Simulation summary

CuScSSe (C2/m) | r²SCAN | reciprocal of the direction-averaged inverse hole effective mass: 0.370 m_0